Calculated properties

GGA-PBEsol gives Pd2Ni2PtSi3 (space group Pm) a DOS within ~0.2 eV of E$_{F}$ of 0.463 states/eV per atom.
r²SCAN gives Co$_{7}$Ir$_{3}$ (space group P3m1, trigonal) a DOS within ~0.2 eV of E$_{F}$ of 0.808 states/eV per atom, a spin polarization around the Fermi energy of -44.17 % and a max. atomic spin moment m$_{s}$ of 2.077 Bohr magnetons.
r²SCAN gives platinum (Pt) a DOS within ~0.2 eV of E$_{F}$ of 1.784 states/eV per atom and a ⟨v$_{F}$⟩ of 4.224 10⁵ m/s.
PBE+D3(BJ) predicts that In$_{4}$S$_{3}$Te$_{3}$ (space group C2/m, monoclinic) (external pressure of 3 GPa) has a DOS within ~0.2 eV of E$_{F}$ of 0.202 states/eV per atom.
rVV10 gives Ge$_{2}$Al$_{2}$Se$_{5}$ (space group P$\bar{3}$m1, trigonal) a DOS within ~0.2 eV of E$_{F}$ of 0.030 states/eV per atom.
revPBE predicts that V3PdCu3Mg (space group P4mm) has a DOS within ~0.2 eV of E$_{F}$ of 0.631 states/eV per atom.
GGA-PBEsol gives rock-salt silicon carbide (space group Fm$\bar{3}$m, cubic) a DOS within ~0.2 eV of E$_{F}$ of 0.138 states/eV per atom and an energy relative to the P3m1 phase of 656.0 meV/atom.
GGA-PBE gives PtIn2 (space group Fm-3m) a DOS within ~0.2 eV of E$_{F}$ of 0.404 states/eV per atom, a ⟨v$_{F}$⟩ of 10.85 10⁵ m/s, a shear modulus (VRH average) of 27.68 GPa, a Young's modulus (Voigt–Reuss–Hill average) of 75.42 GPa, a c$_{11}$ of 125.7 GPa and a c$_{12}$ of 74.08 GPa.
r²SCAN gives TiVGe2 (space group Pmm2) (+2.25% shear strain between [001] and [010]) a DOS within ~0.2 eV of E$_{F}$ of 0.608 states/eV per atom and a ⟨v$_{F}$⟩ of 4.371 10⁵ m/s.
r²SCAN predicts that WCSe (space group C2/m, monoclinic) (fixed WCS cell) has a DOS within ~0.2 eV of E$_{F}$ of 0.414 states/eV per atom.
LDA predicts that VMoS2Se2 (space group P-6m2) (at 4.5 GPa) has a DOS within ~0.2 eV of E$_{F}$ of 0.540 states/eV per atom, a max. atomic spin moment m$_{s}$ of 0.000 Bohr magnetons and a spin polarization around the Fermi energy of -6.34 %.
GGA-PBE predicts that ZrNb$_{3}$C$_{2}$N$_{2}$ (space group Pm, monoclinic) has a DOS within ~0.2 eV of E$_{F}$ of 0.567 states/eV per atom.
revTPSS predicts that Mn2HgCd (space group Fm-3m) has a DOS within ~0.2 eV of E$_{F}$ of 0.529 states/eV per atom, a ⟨v$_{F}$⟩ of 4.593 10⁵ m/s and a max. atomic spin moment m$_{s}$ of 3.828 Bohr magnetons.
GGA-PBEsol predicts that PbTi$_{2}$ZrO$_{6}$ (space group P4/mmm, tetragonal) has a DOS within ~0.2 eV of E$_{F}$ of 0.706 states/eV per atom, a spin polarization around the Fermi energy of 10.07 % and a max. atomic spin moment m$_{s}$ of 0.140 Bohr magnetons.
PBE+D3(BJ) predicts that LiGaSSe (space group P3m1, trigonal) (-1% equibiaxial strain in (0001)) has a DOS within ~0.2 eV of E$_{F}$ of 0.201 states/eV per atom, an energy difference ΔE with respect to the unstrained lattice of 1.214 meV/atom and an average in-plane stress (tensile positive) of -0.757 GPa.
GGA-PBE predicts that vanadium borate (VBO$_{3}$) (space group R$\bar{3}$c, rhombohedral) (fixed AlBO$_{3}$ cell) has a DOS within ~0.2 eV of E$_{F}$ of 0.341 states/eV per atom, a spin polarization around the Fermi energy of 100 %, a shear modulus (VRH average) of 111.6 GPa, a Young's modulus (Voigt–Reuss–Hill average) of 297.5 GPa, a c$_{11}$ of 524.3 GPa and a c$_{12}$ of 259.1 GPa.